Simulation summary

With HSE06 + transition-state theory with a kT/h prefactor, we obtain for a C dangling bond (backed by three Si) near the interface of SiO2 on the polar faces of 4H-SiC (0.8 Å into the 4H-SiC from interface 2, the C face, (000-1), of 4H-SiC against SiO2, total charge +1, reaction: among the atoms of C-H + H in a bond of the channel, a step that breaks C-H and Si-H and forms C-H and C-Si) (remark: one path at one site in one model; a more direct path may be much lower; the reactants have a lower arrangement; this method missed its lab check) a log10 of the ZPE-corrected forward rate constant in s⁻¹ at 125 °C of 5.6 and a log10 of the ZPE-corrected forward rate constant in s⁻¹ at 400 °C of 8.8.

Calculations on a Si-centred dangling bond with O₂Si back-bonds near the interface of SiO2 on Si(001), model #2 (0.9 Å into the amorphous SiO2 from interface 1, total charge +1, reaction: Si-H + H in a bond of the channel → bare Si + H2) with HSE06 + transition-state theory with a kT/h prefactor (remark: one path at one site in one model; the bonds that change differ from those named; this method missed its lab check) yield a log10 of the ZPE-corrected forward rate constant in s⁻¹ at 125 °C of -3.3 and a log10 of the ZPE-corrected forward rate constant in s⁻¹ at 400 °C of 3.5.